Simulation summary

Calculations on gaseous Ni(CO)3⁺ (doublet, cation of: tricarbonylnickel) with ωB97X-D3(BJ) yield a vibrational zero-point energy of 0.619 eV, a lowest harmonic frequency of 52 cm⁻¹ and a highest harmonic vibrational frequency of 2337 cm⁻¹.

Calculations on gaseous ZnCl(OH) (name: chloro(hydroxo)zinc) with binary-encounter-Bethe (BEB) theory on Hartree-Fock orbitals with an ωB97M-V threshold (remark: not checked against measurements) yield an electron-impact total ionization cross section (TICS) at 100 eV of 7.56 Å², an electron-impact total ionization cross section (TICS) at 200 eV of 6.41 Å², an electron-impact total ionization cross section (TICS) at 500 eV of 4.10 Å² and an electron-impact total ionization cross section (TICS) at 1000 eV of 2.61 Å².

With scalar-relativistic MP2, we obtain for an isolated neutral F–Os atom pair (lowest state found, classical two-body scattering using the repulsive portion of V(R), COM collision energy) (remark: not checked against measurements) a diffusion cross-section Q⁽¹⁾ at E = 100 eV of 2.93 Å² and a diffusion cross-section Q⁽¹⁾ at E = 300 eV of 1.83 Å².

Calculations on the reaction of [Cd(H<sub>2</sub>O)<sub>7</sub>]²⁺ with SO<sub>4</sub>²⁻ in water to give [Cd(SO<sub>4</sub>)(H<sub>2</sub>O)<sub>5</sub>] and 2 H<sub>2</sub>O (ligand, in any protonation state: sulfate) with ωB97M-V/SMD//B3LYP-D4 with 12 explicit outer waters (remark: this method missed its lab check; the method's mean absolute error on like measurements is 1.8 log units) yield a log10 of the complex formation constant at 25 °C of 3.7 and a ΔG°_rxn(25 °C) of -21.2 kJ mol⁻¹.

Calculations on the loss of one H atom from adsorbed NH<sub>2</sub>N to the Ru(10-11) surface, leaving NHN* and H* with rev-vdW-DF2 yield a N-H bond length in the transition state (breaking bond) of 1.36 Å, a magnitude of the imaginary vibrational wavenumber at the saddle point, slab kept rigid of 1123 cm⁻¹, a Bader charge on the adsorbate in the transition state (net) of -0.68 e and a ZPE correction to E<sub>a</sub>,fwd of -0.14 eV.

With r²SCAN on HSE06 geometries, we obtain for a gallium antisite on the nitrogen site (Ga<sub>N</sub>) in wurtzite GaN (charge +3, spin 1/2, about Cs symmetry, nucleus: N with 4 Ga at 1.89 to 1.97 Å, 4.21 Å from the atom with the most spin) (remark: this charge is never the stable one; in a test radical the isotropic part was over 25% off the all-electron value) a ¹⁴N isotropic hyperfine coupling constant of 4.04 MHz and a dipolar hyperfine coupling T of ¹⁴N (A∥ = A<sub>iso</sub> + 2T) of 0.80 MHz.

With DD-PBE0 on r²SCAN+rVV10 geometries, we obtain for perovskite SrTiO3 with 1 Hf for Ti in 4 formula units ((001) film at +3% biaxial strain, space group P2) (remark: not checked against measurements; for one orientation of the dopants) a calculated energy gap of 4.41 eV.

With r²SCAN-D4//ωB97X-D3(BJ), we obtain for gaseous Mo(EtCp)2H2 (name: bis(ethylcyclopentadienyl)dihydridomolybdenum) (remark: not checked against measurements) a vertical ionization energy of 6.08 eV and an adiabatic ionisation energy of 5.89 eV.

With HSE06, we obtain for wurtzite AlN co-doped with Zn (4.17% of cation sites) and Ge (4.17% of cation sites) (cell and ions relaxed to zero stress, single Al<sub>44</sub>Zn<sub>2</sub>Ge<sub>2</sub>N<sub>48</sub> SQS cell) (remark: the same calculation in r2SCAN+rVV10 missed its lab check) an optical dielectric constant normal to the c-axis of 4.22 and an ε<sub>∞</sub> parallel to c of 4.40.

With transition-state theory with Eckart tunneling on ωB97M-V//ωB97X-D3(BJ), we obtain for MoCl<sub>4</sub> + N<sub>2</sub>H<sub>4</sub> → Mo(NH<sub>2</sub>)<sub>2</sub>Cl<sub>4</sub> (gas phase, oxidative addition) (remark: this method missed its lab check on rates; needs a change of spin, so may be far slower; may be far slower at low pressure) a log10 k (k in cm³ molecule⁻¹ s⁻¹, 100 °C, triplet path, high-pressure limit) of -24.1, a log10 k (k in cm³ molecule⁻¹ s⁻¹, 200 °C, triplet path, high-pressure limit) of -22.0, a log10 k (k in cm³ molecule⁻¹ s⁻¹, 300 °C, triplet path, high-pressure limit) of -20.6 and a log10 k (k in cm³ molecule⁻¹ s⁻¹, 400 °C, triplet path, high-pressure limit) of -19.6.

With r²SCAN-D4//ωB97X-D3(BJ), we obtain for the Cl-loss channel forming AlCl(NSi2H6)⁻ in DEA to gaseous AlCl2(NSi2H6) (remark: not checked against measurements) a thermodynamic energy threshold E<sub>thr</sub> at 0 K of 2.93 eV.

Calculations on the gas-phase electron-impact dissociative ionization CF<sub>3</sub>CHFCHF<sub>2</sub> + e⁻ → F⁺ + CF<sub>3</sub>CHFCHF + 2e⁻ (parent molecule: 1,1,1,2,3,3-hexafluoropropane) with r²SCAN-D4//ωB97X-D3(BJ) yield a thermodynamic energy threshold E<sub>thr</sub> at 0 K of 22.33 eV.